DFT results

BaSi2 [P4332] by r2SCAN => net moment 0.0 μB per atom
AgCuF<sub>4</sub> [P-1, no. 2] by r2SCAN => net moment 0.0 μB per atom
Cl<sub>6</sub>K<sub>2</sub>U [I4/mmm, no. 139] by r2SCAN+rVV10 (remark: the magnetic order is undecided) => net moment 0.0 μB per atom
NbIrSi [Pnma] by r2SCAN => net moment 0.0 μB per atom
Ba<sub>3</sub>Cu<sub>2</sub>O<sub>5</sub>Sc<sub>2</sub>Se<sub>2</sub> [I4/mmm, no. 139] by r2SCAN+rVV10 => net moment 0.0 μB per atom
O<sub>3</sub>Sb<sub>2</sub> [P3<sub>2</sub>21, no. 154] by PBE => net moment 0.0 μB per atom
Gd<sub>2</sub>NSrTl [P4/mmm, no. 123] by r2SCAN => net moment 0.0 μB per atom
AuCsSe [Cmcm, no. 63] by r2SCAN => net moment 0.0 μB per atom
Be<sub>2</sub>Co<sub>3</sub>Ge [P-3m1, no. 164] by r2SCAN => net moment 0.0 μB per atom
AuNb<sub>6</sub>Rh [Pm-3, no. 200] by PBE => net moment 0.0 μB per atom
Cl<sub>9</sub>Cu<sub>2</sub>KMo<sub>2</sub> [P-6, no. 174] by r2SCAN => net moment 0.0 μB per atom
Al<sub>8</sub>BaSrTe<sub>14</sub> [Pm, no. 6] by r2SCAN+rVV10 => net moment 0.0 μB per atom
CsORb [R-3m, no. 166] by r2SCAN+rVV10 => net moment 0.0 μB per atom
BiCsF<sub>6</sub>Mg [F-43m, no. 216] by HSE06 => net moment 0.0 μB per atom
B<sub>2</sub>CaCo<sub>2</sub>Ni [Cmmm, no. 65] by r2SCAN => net moment 0.0 μB per atom
defect chalcopyrite In<sub>2</sub>Te<sub>4</sub>Zn by HSE06 => net moment 0.0 μB per atom
Cu4Mn5F18 [P21/c] by r2SCAN (remark: the magnetic order is undecided) => net moment 0.8 μB per atom
NiSi<sub>2</sub>Ta<sub>2</sub> [P4/mbm, no. 127] by r2SCAN => net moment 0.0 μB per atom
TlFe(CO3)2 [R-3] by r2SCAN => net moment 0.0 μB per atom
CaCr<sub>3</sub>O<sub>4</sub> [Pm-3n, no. 223] by r2SCAN+U => net moment 0.0 μB per atom
AuCaSb [F-43m, no. 216] by r2SCAN => net moment 0.0 μB per atom
BO<sub>3</sub>Rb<sub>3</sub> [P-62m, no. 189] by rev-vdW-DF2 => net moment 0.0 μB per atom
B<sub>2</sub>C<sub>2</sub>Ce [P4/mbm, no. 127] by r2SCAN => net moment 0.0 μB per atom
α-CsSb [P212121] by PBE => net moment 0.0 μB per atom
CsGa2Cl7 [C2] by PBE => net moment 0.0 μB per atom
half-Heusler LuPdSb by r2SCAN+rVV10 => net moment 0.0 μB per atom
Cs<sub>13</sub>Fe<sub>2</sub>O<sub>5</sub> [P321, no. 150] by PBEsol => net moment 0.0 μB per atom
HfNb2N2 [R-3m] by PBE => net moment 0.0 μB per atom
C<sub>2</sub>LuO<sub>6</sub>Tl [P321, no. 150] by PBE0 => net moment 0.0 μB per atom
Ca<sub>2</sub>Co<sub>4</sub>GaSi<sub>3</sub> [P4mm, no. 99] by r2SCAN => net moment 0.0 μB per atom
O<sub>6</sub>Sr<sub>2</sub>TaTl [C2/m, no. 12] by r2SCANh => net moment 0.0 μB per atom
MnMoN<sub>3</sub>Na [Cc, no. 9] by HSE06 => net moment 0.0 μB per atom